DFT results

compound, space group, case, theory, result
LiTaSe2, "P-6m2, No. 187", -, PBEsol, lowest optical phonon at the zone centre (negative if imaginary) 155.5 cm⁻¹; mean electronic relative permittivity 12.11; long-wavelength refractive index (mean over directions) 3.481
Hf2Mo, Cmcm, -1% uniaxial strain along [010], MACE-MPA-0 (machine-learned potential), lowest optical phonon at the zone centre (negative if imaginary) 70.24 cm⁻¹
Ba2Rh, P-3m1, on the lattice of Ba2Au, r2SCAN, lowest optical phonon at the zone centre (negative if imaginary) 29.03 cm⁻¹; resistivity from phonons at 300 K (in the basal plane) 76.88 μΩ cm; resistivity from phonons at 300 K (along c) 71.31 μΩ cm; electron-phonon coupling constant λ 0.428; electrons' mean free path at 300 K 4.294 nm
Sr2Sc3InO8, "Cm, No. 8", "biaxial ε∥ = +1.5%, (100) plane", r2SCAN, lowest optical phonon at the zone centre (negative if imaginary) 81.17 cm⁻¹